First-principles data

Compound & Case & Theory & Remark & Result \\
\hline
amorphous Ga-Zn oxide (Ga:Zn = 2:1) & Ga atom (bonded to 5 O; to 4 O without the defect; 3.23 Å from the defect) at an O vacancy holding one H (charge -1; as H on metal; the missing O was bonded to 2 Ga and 1 Zn; nearest metals Zn at 1.8 Å, Ga at 1.8 Å, Ga at 2.4 Å, Ga at 3.0 Å and Ga at 3.2 Å) & r2SCAN & such values missed their lab check; a learned potential made the glass; it may ionize in a larger cell; metals trap two of the electrons & gallium-71 quadrupolar coupling C_Q -7.5 MHz; asymmetry parameter η of the electric field gradient tensor 0.62 \\
non-crystalline In-Ga oxide of metal composition In:Ga = 1:5 & Ga atom (bonded to 4 O at 1.82 to 1.87 Å) (the 2nd highest in coupling of 3 such), defect-free, quenched sample 4 & HSE06 on r2SCAN geometries & such values missed their lab check; a learned potential made the glass & gallium-71 quadrupolar coupling C_Q 16.9 MHz \\
amorphous oxide with a metal composition of In:Ga:Zn = 1:4:1 & Ga atom (bonded to 4 O at 1.82 to 1.96 Å), defect-free, quenched sample 7 & HSE06 on r2SCAN geometries & such values missed their lab check; a learned potential made the glass & gallium-71 quadrupolar coupling C_Q -26.8 MHz \\